First-principles data

At the r2SCAN+rVV10 level, non-crystalline Ta$_{0.72}$Hf$_{0.15}$Zr$_{0.13}$O$_{2.36}$ (remark: a learned potential made the glass) shows a Cahill-Pohl minimum thermal conductivity at 300 K of 0.83 W/(m K), a Cahill-Pohl minimum thermal conductivity at high temperature of 0.90 W/(m K), a longitudinal speed of sound of 4.37 km/s and a transverse speed of sound of 2.39 km/s.